Calculated properties

According to rev-vdW-DF2, PF₃-precovered Rh(111) (3.0 PF₃ per nm²) with adsorbed NH₂NH (1.01 nm² cell) (remark: this method missed its lab check on clean surfaces) has a formation energy referenced to gas-phase NH₃ and H₂ of 0.31 eV and a shift in adsorption energy vs. the clean surface (positive if weaker) of -0.14 eV.
According to HISS, interstitial Li near the interface of amorphous Al2O3 on amorphous InGa3Zn2O8 (0.6 Å into the amorphous Al2O3 from interface 2, bonded to 1 Al + 5 O at charge +1, Fermi level at the VBM of amorphous InGa3Zn2O8, against bcc Li) (remark: one site in one model; a hybrid's energy for a metal is a doubtful reference; not checked against measurements) has a defect formation energy E_f for q = +1 of -4.75 eV.
At the DFT (r2SCAN) level, a Cr-on-Al substitution in IrAl (Pm3̄m, No. 221) (remark: not checked against measurements; the ideal crystal is unstable in this method) shows a solution energy of Cr relative to bulk Cr and bulk Al of 1.60 eV.
According to HSE06 on r2SCAN geometries, an O atom (bonded to 2 In and 1 Ga at 1.88 to 2.08 Å) in a-In-Ga-O (cation ratio In:Ga = 1:1) (defect-free, quenched sample 8) (remark: such values missed their lab check; a learned potential made the glass) has a ¹⁷O quadrupole coupling constant (C_Q) of 5.96 MHz.